Simulation summary

Formula & Space group & Functional & Mass density [g/cm3] & ΔE vs. competing phases [meV per atom] & E$_{coh}$ [eV per atom] \\
\hline
potassium-exchanged natrolite (K$_{2}$Al$_{2}$Si$_{3}$O$_{10}$·2H$_{2}$O) & - & r²SCAN+rVV10 & 2.18 & 19 & 5.45 \\
BaZn2Sb2 & Pnma & r2SCAN meta-GGA & 6.09 & -65 & 2.69 \\